Calculated properties

We ran transition-state theory on r2SCAN+rVV10 on the reaction MoO2Br* + H2 → MoHOBr(OH)* on TiN(111) with 1 ML of O in the next N positions and H on 1/3 of the O, holding the O-MoO2Br* left by O-H* + MoO2Br2 → O-MoO2Br* + HBr (0.93 nm² surface unit cell, gas-phase pressure of 10 Pa) (remark: not checked against measurements; a higher saddle may lie on the way; other bonds change too; the reference surface relaxed to a lower form) and found that its Arrhenius activation energy of the surface reaction starting from the adsorbed state at 250 °C is 1.30 eV, its log10 of the forward prefactor in s⁻¹ at 250 °C, with the adsorbed state as the initial state is 9.4, its log10 of the first-order rate constant for reaction of the adsorbed species, in s⁻¹, at 250 °C is -3.1, its lg(k_rev/s⁻¹), T = 250 °C is 2.9 and its log10(r_fwd / s⁻¹) per site at 250 °C, reverse reaction neglected is -10.1.
When the reaction O-H* + Ru(EtCp)2 → O-Ru(EtCp)* + EtCpH (Ru(EtCp)2 = bis(ethylcyclopentadienyl)ruthenium) at a full inhibitor layer of benzoic acid (bound by PhCOOH + OH* → C7H5O2* + H2O; 3.4 per nm²) on amorphous SiO2 with 4.1 OH per nm² (1.45 nm² cell) is calculated with r2SCAN+rVV10 (remark: not checked against measurements; from a constrained structure, not a true saddle; one patch of a glass that a learned potential made; the slab has a lower form), the transition-state level, with the zero of energy at the separated reactants is 6.21 eV and the ETS − EIS, with the adsorbed state as initial state (IS) is 7.02 eV.
When the reaction O-H* + HfCpCl3 → O-Hf(C5H5)Cl2* + HCl (HfCpCl3 = trichloro(cyclopentadienyl)hafnium) at a full inhibitor layer of butanethiol (bound by BuSH + OH* → C4H9S* + H2O; 3.3 per nm²), less one molecule per cell, on amorphous HfO2 with 6.7 OH/nm² (1.19 nm² surface unit cell, gas-phase pressure of 10 Pa) is calculated with transition-state theory on rev-vdW-DF2//r2SCAN+rVV10 (remark: not checked against measurements; one patch of a glass that a learned potential made; with estimated vibrations), the Arrhenius activation energy of the surface reaction starting from the adsorbed state at 250 °C is 0.79 eV, the log10 of the first-order rate constant for reaction of the adsorbed species, in s⁻¹, at 250 °C is 5.5, the lg(k_rev/s⁻¹), T = 250 °C is 10.3, the −kB d ln k_des/d(1/T) of the gaseous product at 250 °C is 0.28 eV, the log10 of the desorption rate constant of the gaseous product in s⁻¹ at 250 °C is 12.5 and the log10 of the fraction of impinging molecules that react at 250 °C is -0.5.
When the reaction AlH3(NMe3) → AlH3* + NMe3* (AlH3(NMe3) = trihydrido(trimethylamine)aluminium) at a full inhibitor layer of butanethiol (bound by BuSH → C4H9S* + ½ H2; 6.1 per nm²), less one molecule per cell, on Cu (111), bare (1.48 nm² surface unit cell, gas-phase pressure of 10 Pa) is calculated with transition-state theory on optB88-vdW//r2SCAN+rVV10 (remark: not checked against measurements; a by-product's leaving isn't counted; a higher saddle may lie on the way; from a constrained structure, not a true saddle; other bonds change too; the product can fall back, so it assumes a further step that takes 1 s; the top may be a constrained point on the way into the layer; with estimated vibrations), the lg(r_net / s⁻¹) per site, competing pathways excluded, T = 150 °C is -5.7, the lg(r_net / s⁻¹) per site, competing pathways excluded, T = 250 °C is -7.1 and the lg(r_net / s⁻¹) per site, competing pathways excluded, T = 350 °C is -8.0.
We ran transition-state theory on r2SCAN+rVV10 on the reaction Hf(MeCp)2Me2 → HfC7H10* + C6H7* + CH3* (in which further bonds part too; Hf(MeCp)2Me2 = dimethylbis(methylcyclopentadienyl)hafnium) on Ru (0001), bare (1.57 nm² surface unit cell, gas-phase pressure of 10 Pa) (remark: this method missed its lab check on sticking probabilities; a higher saddle may lie on the way; a lower path may exist; other bonds change too; the saddle may be that of another motion) and found that its lg(k_rev/s⁻¹), T = 250 °C is -1.2 and its log10 of the fraction of impinging molecules that react at 250 °C is 0.0.
When the reaction MoCp2H2 → C10H11Mo* + H* (by C-H scission; MoCp2H2 = bis(cyclopentadienyl)dihydridomolybdenum) at a full inhibitor layer of aniline (bound by aniline → C6H6N* + ½ H2; 2.7 per nm²) on W (110), bare (1.48 nm² surface unit cell, gas-phase pressure of 10 Pa) is calculated with transition-state theory on rev-vdW-DF2//r2SCAN+rVV10 (remark: not checked against measurements; an unconfirmed saddle; assumes that the H is carried off; the inhibitors move aside, over an unknown barrier; with estimated vibrations), the lg(r_net / s⁻¹) per site, competing pathways excluded, T = 150 °C is -6.5, the lg(r_net / s⁻¹) per site, competing pathways excluded, T = 250 °C is -5.5 and the lg(r_net / s⁻¹) per site, competing pathways excluded, T = 350 °C is -4.7.